Calculated properties

1. Ba2AgZn4Ge3 (space group P-4m2): r2SCAN meta-GGA ρλ along the worst axis 41.4 ×10⁻¹⁶ Ω m²
2. Sr2Ru2Rh3B4 (space group Fmmm): r2SCAN meta-GGA volume-normalised absorption cross-section of a small spherical particle in water over 400–700 nm 19 μm²/μm³, volume-normalised absorption cross-section of a small spherical particle in water over 700–1350 nm 6.7 μm²/μm³
3. Zn3(HPO4)(SeO3)2·H2O (space group P-1): r2SCAN meta-GGA enthalpy of formation -1.44 eV/atom
4. RbTlY2S4 (space group P-6m2): r2SCAN shifted to the HSE06 gap+SOC computed energy difference ΔE (absorption onset minus band gap) 1.09 eV, absorption threshold for vertical transitions at α = 10 μm⁻¹ 3.78 eV, 589 nm absorption coefficient due to k-conserving transitions 0.00 per μm, ideal solar cell efficiency for a 0.5 μm thick absorber with direct absorption only 0.5 %
5. Sr3Zn2O4Cl2 (space group I4/mmm): r2SCAN meta-GGA Zn 3d orbital occupancy per atom 9.9, centroid of the occupied Zn 3d PDOS (E_VBM = 0) -6.42 eV, O 2p orbital occupancy per atom 5.4, centroid of the occupied O 2p PDOS (E_VBM = 0) -2.96 eV, Cl 3p orbital occupancy per atom 5.7, centroid of the occupied Cl 3p PDOS (E_VBM = 0) -4.54 eV
6. Ba5SiO4Cl6 (space group C2/c): r2SCAN meta-GGA elastic stiffness constant C44 22.2 GPa, elastic stiffness constant C55 18.0 GPa, elastic stiffness constant C66 14.6 GPa, elastic stiffness constant C15 -0.6 GPa, elastic stiffness constant C25 -6.1 GPa, elastic stiffness constant C35 -0.9 GPa
7. Zr5ZnSb2 (space group I4/mcm): r2SCAN meta-GGA interband contribution to ε2 at 3 eV 10, interband contribution to ε2 at 5 eV 8.8
8. Ba6Y2Fe4O15 (space group P2/c): r2SCAN+U magnetic moment 0.00 μ_B/atom
9. Li8TaNb7O24 (space group R3): r2SCAN meta-GGA principal EFG component Vzz at the Ta site 6.59 ×10²¹ V/m², ηQ(Ta) 0.00, abs(CQ) for Ta 505 MHz, highest ν_NQR(Ta) 108 MHz
10. BaTiP2S8 (space group P-3): r2SCAN meta-GGA ratio of bulk modulus to shear modulus 1.40, longitudinal sound velocity vL 4.76 km s⁻¹, transverse wave speed cT 2.88 km s⁻¹, average sound velocity 3.18 km s⁻¹, Debye temperature TD 337 K, minimum lattice thermal conductivity κ_min 0.74 W/m-K
11. Sc2IrPtGa4 (space group Amm2): r2SCAN meta-GGA interband contribution to ε2 at 0.5 eV 49, interband contribution to ε2 at 0.75 eV 29, interband contribution to ε2 at 1 eV 24, interband contribution to ε2 at 1.25 eV 21, interband contribution to ε2 at 1.5 eV 24, interband contribution to ε2 at 2 eV 18
12. Sr2RhPtGa4 (space group Amm2): r2SCAN meta-GGA L* 79, CIELAB red-green coordinate a* 4, color parameter b* 17, chroma (C*ab) 17